{"compound": "rubidium cobalt nickel sulfide Rb2Co2NiS4", "space_group": "Fmmm", "method": "hybrid DFT (HSE06)", "electron effective mass [m_0]": 0.86}